Computed values

At the rev-vdW-DF2 level, the reaction Ni(CH2CHCH2)(Cp)* → Ni(Cp)* + CH2CHCH2* on Ni/Si-terminated NiSi(111) precovered with 7.8 Ni per nm² (1.16 nm² cell) (remark: this method missed its lab check on clean surfaces' barriers; the barrier may be far too high, as the top wasn't joined to the reactant; a lower path, on which other bonds change too, may exist; no saddle, as the path falls straight to the products) shows a barrier along the proposed path, relative to the gas-phase reactant of -3.41 eV.
According to RPBE//rev-vdW-DF2, IrCl3* ⟶ IrCl2* + Cl* on a 7.6 nm⁻² Si-precovered, Si-terminated IrSi(011) surface (b < a < c) (1.57 nm² cell) (remark: no saddle, as the path falls straight to the products; the top lies below the separated reactants or products) has a barrier along the proposed path, relative to the gas-phase reactant of -4.99 eV.
According to r2SCAN+rVV10//rev-vdW-DF2, HCOOH* dissociation into COOH* + H* on the Rh(211) surface at an acac coverage of 1.7 nm⁻² (1.78 nm² cell, acac: acetylacetonate) (remark: the same calculation in rev-vdW-DF2 missed its lab check on clean surfaces' barriers; any barrier to entering the layer is left out; no saddle, as the path falls straight to the products; the slab's lower magnetic state isn't used) has a barrier along the proposed path, relative to the gas-phase reactant of -1.07 eV.
At the r2SCAN+rVV10//rev-vdW-DF2 level, the dissociation of adsorbed Si2Cl6 into adsorbed SiCl2SiCl3 and Cl on Mo-covered, Si-terminated tetragonal MoSi2(112) (19.4 Mo nm⁻²) (1.24 nm² cell) (remark: the same calculation in rev-vdW-DF2 missed its lab check on clean surfaces' barriers; no saddle, as the path falls straight to the products; a reactant or product has no intact minimum; further bonds break past the saddle) shows a barrier along the proposed path, relative to the gas-phase reactant of -1.97 eV.
According to RPBE//rev-vdW-DF2, the reaction Si3H8* → SiH3SiH2* + SiH3* on Si-terminated MnP-type RhSi(011) (axes b < a < c) precovered with 4.4 CH2CHCH2 per nm² (1.58 nm² cell) (remark: no saddle, and the path may rise further) has a barrier along the proposed path, relative to the gas-phase reactant of 3.25 eV.
According to RPBE//rev-vdW-DF2, the reaction Ni(CH2CHCH2)(Cp)* → Ni(CH2CHCH2)* + (Cp)* on Ni-terminated δ-Ni2Si(100) (axes b < a < c) precovered with 5.7 CH3 per nm² (1.05 nm² cell) (remark: the layer rearranges into a higher form than its reference, and a lower one may exist; any barrier to entering the layer is left out; no saddle, and the path may rise further) has a barrier along the proposed path, relative to the gas-phase reactant of 1.82 eV.